First-principles data

Calculations on W2Ta2Se3Te5 [P3m1] with BLYP (remark: doubtful) yield a density of states within about 0.4 eV of the Fermi level of 0.423 states/eV per atom.

Calculations on HfCo6Ge6 [P6/mmm] with DFT (PBE) yield a density of states within about 0.4 eV of the Fermi level of 0.678 states/eV per atom.

Calculations on SnSi5C4Ge2 [P3m1, no. 156] (-1.5% strain applied along the [1-100] axis) with vdW-DF-cx yield a density of states within about 0.4 eV of the Fermi level of 0.172 states/eV per atom.

With r2SCAN+SOC, we obtain for Hf3ZrMo8 [R3m] a density of states within about 0.4 eV of the Fermi level of 0.537 states/eV per atom.

With rSCAN, we obtain for RuCo3NiSi10 [Imm2] a density of states within about 0.4 eV of the Fermi level of 0.336 states/eV per atom.

With DFT-LDA, we obtain for Ni7Al2Ge2 [P-6m2] a density of states within about 0.4 eV of the Fermi level of 0.514 states/eV per atom.

As measured, Co2SiO4 (Pnma) has an ordered moment of 3.35 μB (single crystal, for Co, 2.5 K, Co2 (4c) site, neutron diffraction). Calculations on gamma-Co2SiO4 with r2SCAN meta-GGA yield a density of states within about 0.4 eV of the Fermi level of 0.586 states/eV per atom, a spin polarisation near the Fermi level of -99.95 % and a largest spin moment on one atom of 2.681 μB.

With DFT (PBEsol), we obtain for MoGeSi [P21/m, no. 11] a density of states within about 0.4 eV of the Fermi level of 0.132 states/eV per atom.

With DFT-LDA, we obtain for Hf3O8 [Cmmm, no. 65] (remark: doubtful) a density of states within about 0.4 eV of the Fermi level of 1.077 states/eV per atom.

Calculations on Ti5Co11 [P4mm, no. 99] with AM05 yield a density of states within about 0.4 eV of the Fermi level of 1.221 states/eV per atom, a spin polarisation near the Fermi level of -22.45 % and a largest spin moment on one atom of 0.880 μB.

With DFT (PBE), we obtain for Y2Ru2GeSi [Pmn21, no. 31] (+0.5% strain applied along the [100] axis) a density of states within about 0.4 eV of the Fermi level of 0.673 states/eV per atom, an energy relative to the unstrained cell of 0.122 meV/atom and a uniaxial stress, positive in tension of 0.421 GPa.

With DFT (PBEsol), we obtain for MgCdNiO3 [Cmc21, no. 36] (at the lattice parameters of MgCdZnO3) a density of states within about 0.4 eV of the Fermi level of 0.335 states/eV per atom, a spin polarisation near the Fermi level of -89.74 % and a largest spin moment on one atom of 1.526 μB.

Calculations on Ga7AlN2Sb6 [R3m] with DFT (PBE) yield a density of states within about 0.4 eV of the Fermi level of 0.174 states/eV per atom.

With WC, we obtain for YBa2Cu3O7 [Pmmm, no. 47] (remark: doubtful) a density of states within about 0.4 eV of the Fermi level of 0.344 states/eV per atom.

Calculations on Os3NiSb3As5 [Pm] (-3% biaxial strain in the (001) plane, other dimensions held) with optB88-vdW yield a density of states within about 0.4 eV of the Fermi level of 0.255 states/eV per atom.

Calculations on MgVPCl [P4/mmm, no. 123] (at the lattice parameters of MgVPBr) with DFT (PBEsol) (remark: doubtful) yield a density of states within about 0.4 eV of the Fermi level of 0.754 states/eV per atom.

Calculations on HfV2TaN4 [P3m1] (on the lattice of HfTi2TaN4) with DFT (PBE) yield a density of states within about 0.4 eV of the Fermi level of 0.497 states/eV per atom.

Calculations on TiPtSi2 [Pm, no. 6] with optB88-vdW yield a density of states within about 0.4 eV of the Fermi level of 0.597 states/eV per atom.

Calculations on FeIn2S4 [Fd-3m, no. 227] (uniaxially strained by +3.6% along [001], zero transverse strain) with DFT (PBEsol) yield a density of states within about 0.4 eV of the Fermi level of 0.388 states/eV per atom, a spin polarisation near the Fermi level of -94.97 %, a largest spin moment on one atom of 3.120 μB, an energy relative to the unstrained cell of 8.997 meV/atom and a uniaxial stress, positive in tension of 3.721 GPa.

Calculations on Nb3WO8 [C2/m, no. 12] (-0.75% (001) biaxial strain) with DFT (PBEsol) yield a density of states within about 0.4 eV of the Fermi level of 0.435 states/eV per atom, an energy relative to the unstrained cell of 1.106 meV/atom and a mean in-plane stress, positive in tension of -2.128 GPa.

Calculations on NiMn [P4/mmm] with DFT-LDA (remark: doubtful) yield a density of states within about 0.4 eV of the Fermi level of 1.046 states/eV per atom.

Calculations on Ti2IrNiSi2 [P21/m, no. 11] (+1.5% strain applied along the [001] axis) with DFT (PBE) (remark: doubtful: the average over energy may be far from the value at the Fermi level itself, and can even change the other way) yield a density of states within about 0.4 eV of the Fermi level of 0.672 states/eV per atom.

Calculations on MoRe2O9 [P4/mmm, no. 123] (+2% (100) biaxial strain) with DFT (PBEsol) (remark: doubtful) yield a density of states within about 0.4 eV of the Fermi level of 0.180 states/eV per atom and an energy relative to the unstrained cell of 20.09 meV/atom.

With DFT (PBE), we obtain for FeCo3S8 [R-3] (+1% biaxial strain in the (0001) plane) a density of states within about 0.4 eV of the Fermi level of 0.448 states/eV per atom, a spin polarisation near the Fermi level of 57.07 %, a largest spin moment on one atom of 0.863 μB, an energy relative to the unstrained cell of 2.043 meV/atom and a mean in-plane stress, positive in tension of 2.481 GPa.

With DFT (PBEsol), we obtain for LiAgGa2 [P2/m, no. 10] a density of states within about 0.4 eV of the Fermi level of 0.274 states/eV per atom.

Calculations on Sn5SbAs6 [Cm] (-0.5% biaxial strain in the (100) plane) with DFT (PBE) yield a density of states within about 0.4 eV of the Fermi level of 0.396 states/eV per atom, an energy relative to the unstrained cell of 0.266 meV/atom and a mean in-plane stress, positive in tension of -0.309 GPa.

With r2SCAN meta-GGA, we obtain for NaNb4O5F [P4/mmm] (+1% biaxial strain in the (001) plane) a density of states within about 0.4 eV of the Fermi level of 0.206 states/eV per atom, an energy relative to the unstrained cell of 3.693 meV/atom and a mean in-plane stress, positive in tension of 4.832 GPa.

Calculations on W2Nb2Se7Te [P3m1, no. 156] with PBE+D3(BJ) yield a density of states within about 0.4 eV of the Fermi level of 0.420 states/eV per atom.

Calculations on TiNb2TaO8 [Pm] with DFT (PBE) yield a density of states within about 0.4 eV of the Fermi level of 0.492 states/eV per atom, a spin polarisation near the Fermi level of 11.71 % and a largest spin moment on one atom of 0.221 μB.

With DFT-LDA, we obtain for Al3B3N5As [P3m1, no. 156] (at the lattice parameters of Al3B3N5P) (remark: doubtful: the cells may differ in a second way, such as a distortion that only some of them made, so their differences needn't come from the stated change) a density of states within about 0.4 eV of the Fermi level of 0.113 states/eV per atom.

Calculations on Ba2LaAl3O9 [P-3m1, no. 164] (at the lattice parameters of Ba2LaFe3O9) with revPBE (remark: doubtful) yield a density of states within about 0.4 eV of the Fermi level of 0.546 states/eV per atom.

With optB88-vdW, we obtain for Hf3Nb5C2N6 [Amm2, no. 38] a density of states within about 0.4 eV of the Fermi level of 0.335 states/eV per atom.